With DFT-PBEsol, we obtain for CaSc2Se4 [I422] an E_f of -1.52 eV per atom.
With rVV10, we obtain for Rh3P3I5Cl [P31m] an E_f of -0.56 eV per atom.
Calculations on V6N [P-31m] with DFT-PBEsol yield an E_f of -0.32 eV per atom.
Calculations on BaLaCu2Ge2 [P-3m1] with DFT-r2SCAN yield an E_f of -0.59 eV per atom.
With r2SCAN+SOC, we obtain for SrMgPd2 [R-3m] an E_f of -0.59 eV per atom.
With MACE-MPA-0 (machine-learned potential), we obtain for TiFe2Cr [P4/mmm] an E_f of -0.07 eV per atom.
Calculations on SrBi2ZrO6 [R-3] with DFT-r2SCAN yield an E_f of -2.33 eV per atom.
Calculations on AuPd2In [I4/mmm] with mBEEF yield an E_f of -0.48 eV per atom.
Calculations on ordered Mg0.8Zn0.2O [I4/m] with DFT-HSE06 yield an E_f of -2.52 eV per atom.
With MACE-MPA-0 (machine-learned potential), we obtain for LaY3O8 [Cm] an E_f of -3.03 eV per atom.
Calculations on CuZnInSe3 [Cm] with DFT-PBEsol yield an E_f of -0.48 eV per atom.
Calculations on NbZn2Ga [P4/mmm] with optB86b-vdW yield an E_f of -0.27 eV per atom.
With MACE-MPA-0 (machine-learned potential), we obtain for BaNbNO2 [P4mm] an E_f of -2.28 eV per atom.
With WC, we obtain for AuInSe2 [C2] an E_f of -0.27 eV per atom.
As measured, ZnSiAs2 (I-42d) has a formation enthalpy of -92.9 kJ/mol. Calculations on zinc silicon arsenide [Pna2_1] with DFT-PBEsol yield an E_f of -0.16 eV per atom.
Calculations on BeMg3S4 [P-43m] with DFT-PBEsol yield an E_f of -1.28 eV per atom.